bare cubic TaN(100), distorted, surface Ta atom (bonded to 5 N, and to N of the adsorbate; 0.5 Å below the adsorbate-free surface's top heavy atom) beside reacted SiMe3(NMe2) (split into C3H9Si (on N) and C2H6N (on Ta)), coverage 0.65 per nm² by PBEsol ΔSCF on r2SCAN+rVV10 geometries (remark: its lab check passed, but had no case like this; the thin slab distorts; the surface is metastable, as it has a lower form; the slab is probably too thin, so it may be 0.4 eV off; its calibration, in a metal, may not carry over; other products may be lower) => binding energy Eb of the tantalum 4f7/2 level with respect to the Fermi energy after calibration to one experimental line 23.67 eV